Simulation summary

Cu5 O13 Sc5 (space group P1) was studied in PBEsol, where its calculated gap between filled and empty levels equals 0.064 eV.
Within r²SCAN+SOC, the (001) surface plane of Au4 Si1 (space group C222$_1$) (11.7 Å slab) is found to have a density of states within about 0.2 eV of the Fermi level of 0.301 states/eV per atom.
Within HSE06+D3(BJ), a two-dimensional structure of O3 Sn2 Zn1 (space group Pmn2$_1$) (1 ML) is found to have a calculated band gap of 3.01 eV.
A two-dimensional structure of Al1 Ga1 Se3 (space group Cmc2$_1$) (3 layers thick) was studied in HSE06+D3, where its ionization potential equals 6.57 eV.
Within rev-vdW-DF2, a $\mathrm{As_{Se}}$ center (site 4 of 4) in 4Ha-NbSe$_2$ (1 of 24 replaced) is found to have a density of states within about 0.4 eV of the Fermi level of 0.752 states/eV per atom.
A $\mathrm{Fe_{W}}$ center in Ca1 O4 W1 (space group I4$_1$/a) (dopant: Fe, 12.5%) was studied in r²SCAN+rVV10, where its net spin moment of the cell equals 2 μB and its largest spin moment on one atom equals 1.363 μB.
Within PET-MAD-S 1.6 (machine-learned potential), a $\mathrm{P_{Sb}}$ center (site 6 of 8) in Al1 In3 Sb4 (space group Cm) (1 of 16 replaced) is found to have a substitution energy of -0.04 eV.
Within TPSS, a neutral V vacancy in VTe2H (space group R3m) (28-atom cell) (remark: doubtful: the moment doesn't fit the electron count, so bands are partly filled on this k-mesh) is found to have a net spin moment of the cell of 1.437 μB and a largest spin moment on one atom of 0.193 μB.
Within HSE06, Al12 V1 (space group Im$\bar{3}$) (remark: doubtful: it includes the strain energy of another functional's geometry) is found to have a formation energy of -0.09 eV per atom.
Within r²SCAN+rVV10, the (100) surface of K2LiScCl6 (space group I4/m) (10.3 Å film) is found to have an electron affinity of 3.66 eV.
Se substituting for Ge in LiNbO3-type ZnGeO3 (space group R3c) (1 in 8) was studied in PBEsol, where its substitution energy equals 3.97 eV.
Within PBEsol, the (010) surface plane of Hf5 N6 Y1 (space group C2/m) (4.8 Å slab) is found to have a surface energy of 3.41 J/m².